Crystal, Symmetry, Functional, Remark, Maximum zone-center phonon frequency (no LO-TO splitting) [cm⁻¹]
H2Hg2O3, P-3m1, rVV10, without LO-TO splitting, 3563